formula, symmetry, system, method, remark, result
(010)-oriented CuInGa3 surface, "P21/m, #11", d_slab = 7.8 Å, LDA, doubtful: it includes the strain energy of another functional's geometry, γ_surf 0.8 J m⁻²
Y3NiLi2Al3, "P-62m, #189", -, PBEsol+DMFT, -, largest persistent d-electron local moment in the paramagnet 0.055 Bohr magnetons; largest instantaneous d-electron local moment 0.991 Bohr magnetons; quasiparticle mass renormalization 1.031
(010)-oriented β-sodium gallate surface, -, d_slab = 3.6 Å, PBEsol, -, ionization potential (IP) 5.4 eV
Li6LaCeBi4, C2/m, -, MACE-MPA-0 (machine-learned potential), -, G_VRH 27.45 GPa; Hill Young's modulus EH 66.74 GPa; maximum phonon frequency at Γ (simulation cell) 364.3 cm⁻¹; ΔE_mix vs. P-3m1 Li3CeBi2 and P-3m1 Li3LaBi2 1.148 meV atom⁻¹; Poisson's ratio (Voigt–Reuss–Hill average) 0.216; longitudinal acoustic velocity (polycrystalline average) 3.383 km/s
BiGaO3, "Cm, #8", -, HLE17, -, hole effective mass (harmonic mean over directions) 1.352 m0
CuBC4N4, P-43m, "Ga substituting for C, 1 in 16", HSE12, -, theoretical HOMO-LUMO gap 2.880 eV; M_tot per cell 1 Bohr magnetons; maximum local spin moment 0.428 Bohr magnetons
KNaTl2Br4, "P2/m, #10", "substitutional Pb impurity at the Tl site (site 1 of 2), 1/8 substitution", r2SCAN, -, M_tot per cell 0.999 Bohr magnetons; maximum local spin moment 0.261 Bohr magnetons
Hf2ZrTaS8, "C2/m, #12", -, rev-vdW-DF2, -, D(E) averaged from about 0.4 eV below to about 0.4 eV above EF 0.309 states/eV per atom
(11-20)-oriented ordered SnS0.2Te0.8 surface, "R-3m, #166", d_slab = 4.4 Å, PET-MAD-S 1.6 (machine-learned potential), -, γ_surf 0.2 J m⁻²
Ag2CrBr6, R-3, "sheet, 2 layers", rev-vdW-DF2, doubtful: the smearing may have much effect on the result, magnetization M 0.2 Bohr magnetons per atom
CeAu4Zn2, "I4/mmm, #139", "substitutional Ni impurity at the Au site, 1/16 substitution", PBEsol, -, substitution energy E_sub 0.3 eV
Bi2Sb2Te3Se3, -, sheet, PBEsol+D3, -, ionization potential (IP) 5.2 eV
Ag4TeO4S, "P213, #198", -, HSE06, -, theoretical maximum gap around the Fermi energy 1.822 eV; theoretical HOMO-LUMO gap 1.822 eV
dugganite-type Pb3Zn3V2TeO14, -, "substitutional Bi impurity at the Pb site, 1/6 substitution", r2SCAN+rVV10, -, M_tot per cell 1 Bohr magnetons; maximum local spin moment 0.357 Bohr magnetons
Ca2PtO4, Pbam, "(100) surface, 5.7 Å film", r2SCAN+rVV10, -, γ_surf 2.2 J m⁻²
YPtAuIn, "F-43m, #216", "substitutional Ag impurity at the Au site, 1/8 substitution", PBEsol, -, substitution energy E_sub 0.5 eV